Calculated properties

- gaseous AlF3(py), name: trifluoro(pyridine)aluminium: binary-encounter-Bethe (BEB) theory on Hartree-Fock orbitals with an ωB97M-V threshold (remark: not checked against measurements) total electron impact ionisation cross-section at 12 eV 0.114 Å², total electron impact ionisation cross-section at 15 eV 0.717 Å², total electron impact ionisation cross-section at 20 eV 2.94 Å², total electron impact ionisation cross-section at 30 eV 7.78 Å², total electron impact ionisation cross-section at 50 eV 12.8 Å², total electron impact ionisation cross-section at 70 eV 14.6 Å²
- gaseous BCl2(OMe), name: dichloro(methoxy)borane: binary-encounter-Bethe (BEB) theory on Hartree-Fock orbitals with an ωB97M-V threshold (remark: not checked against measurements) total electron impact ionisation cross-section at 12 eV 0.0560 Å², total electron impact ionisation cross-section at 15 eV 0.910 Å², total electron impact ionisation cross-section at 20 eV 3.31 Å², total electron impact ionisation cross-section at 30 eV 7.11 Å², total electron impact ionisation cross-section at 50 eV 10.5 Å², total electron impact ionisation cross-section at 70 eV 11.3 Å²
- gaseous AlF3(SMe2), name: (dimethyl sulfide)trifluoroaluminium: binary-encounter-Bethe (BEB) theory on Hartree-Fock orbitals with an ωB97M-V threshold (remark: not checked against measurements) total electron impact ionisation cross-section at 12 eV 0.113 Å², total electron impact ionisation cross-section at 15 eV 0.553 Å², total electron impact ionisation cross-section at 20 eV 2.58 Å², total electron impact ionisation cross-section at 30 eV 6.87 Å², total electron impact ionisation cross-section at 50 eV 11.1 Å², total electron impact ionisation cross-section at 70 eV 12.5 Å²
- gaseous InF3(py), name: trifluoro(pyridine)indium: binary-encounter-Bethe (BEB) theory on Hartree-Fock orbitals with an ωB97M-V threshold (remark: not checked against measurements) total electron impact ionisation cross-section at 12 eV 0.110 Å², total electron impact ionisation cross-section at 15 eV 0.732 Å², total electron impact ionisation cross-section at 20 eV 3.25 Å², total electron impact ionisation cross-section at 30 eV 8.28 Å², total electron impact ionisation cross-section at 50 eV 13.8 Å², total electron impact ionisation cross-section at 70 eV 15.8 Å²
- gaseous CF3CH=CF2, name: 1,1,3,3,3-pentafluoropropene: binary-encounter-Bethe (BEB) theory on Hartree-Fock orbitals with an ωB97M-V threshold (remark: not checked against measurements) total electron impact ionisation cross-section at 12 eV 0.0752 Å², total electron impact ionisation cross-section at 15 eV 0.336 Å², total electron impact ionisation cross-section at 20 eV 0.963 Å², total electron impact ionisation cross-section at 30 eV 3.49 Å², total electron impact ionisation cross-section at 50 eV 6.77 Å², total electron impact ionisation cross-section at 70 eV 8.26 Å²
- gaseous POCl, name: chlorooxophosphorus: binary-encounter-Bethe (BEB) theory on Hartree-Fock orbitals with an ωB97M-V threshold (remark: not checked against measurements) total electron impact ionisation cross-section at 12 eV 0.0761 Å², total electron impact ionisation cross-section at 15 eV 0.625 Å², total electron impact ionisation cross-section at 20 eV 2.14 Å², total electron impact ionisation cross-section at 30 eV 4.46 Å², total electron impact ionisation cross-section at 50 eV 6.47 Å², total electron impact ionisation cross-section at 70 eV 6.98 Å²
- gaseous BH2(SiH3), name: (silyl)borane: binary-encounter-Bethe (BEB) theory on Hartree-Fock orbitals with an ωB97M-V threshold (remark: not checked against measurements) total electron impact ionisation cross-section at 12 eV 0.154 Å², total electron impact ionisation cross-section at 15 eV 1.07 Å², total electron impact ionisation cross-section at 20 eV 2.92 Å², total electron impact ionisation cross-section at 30 eV 5.49 Å², total electron impact ionisation cross-section at 50 eV 7.10 Å², total electron impact ionisation cross-section at 70 eV 7.19 Å²
- gaseous ZnCl2(thf), name: dichloro(tetrahydrofuran)zinc: binary-encounter-Bethe (BEB) theory on Hartree-Fock orbitals with an ωB97M-V threshold (remark: not checked against measurements) total electron impact ionisation cross-section at 12 eV 0.362 Å², total electron impact ionisation cross-section at 15 eV 2.28 Å², total electron impact ionisation cross-section at 20 eV 6.32 Å², total electron impact ionisation cross-section at 30 eV 12.4 Å², total electron impact ionisation cross-section at 50 eV 17.9 Å², total electron impact ionisation cross-section at 70 eV 19.3 Å²